Calculated properties

crystal; system; method; remark; ¹⁷O quadrupole coupling C_Q (eQV_zz/h) [MHz]
amorphous InGaZnO4 (cooled at 270 K/ps); "O atom (bonded to 2 In and 2 Ga; 2.62 Å from the defect) at an O vacancy holding one H (charge -1; as H on metal; the missing O was bonded to 2 In and 2 Ga; nearest metals Ga at 1.8 Å, Ga at 2.3 Å, In at 2.5 Å, Zn at 3.4 Å and In at 3.5 Å)"; LAK on r2SCAN geometries; "such values missed their lab check; a learned potential made the glass; the structure isn't a minimum in HSE06; it may ionize in a larger cell; metals trap two of the electrons, and in HSE06 such forms are almost never as stable as charge +1; includes a lasting rearrangement of the glass"; 3.89